Computed values

methylated amorphous SiO2 (a model of SiOCH), with 2.8 Si-CH3 and 1.4 OH per nm², reaction [C2H3O2]* + RuCpEt(CO)2 → [C2H3O2]Ru(C5H5)Et(CO)* + CO (RuCpEt(CO)2 = dicarbonyl(cyclopentadienyl)(ethyl)ruthenium) at a full inhibitor layer of acetic acid (bound by AcOH + OH* → C2H3O2* + H2O; 0.7 per nm²), 1.45 nm² cell, gas at 10 Pa by transition-state theory on optB88-vdW//r²SCAN+rVV10 (remark: not checked against measurements; an unconfirmed saddle; one patch of a glass that a learned potential made; the slab may have a lower form; with estimated vibrations) => log10 of the net rate per site in s⁻¹, ignoring competing reactions (150 °C) -21.7, log10 of the net rate per site in s⁻¹, ignoring competing reactions (250 °C) -17.8, log10 of the net rate per site in s⁻¹, ignoring competing reactions (350 °C) -15.2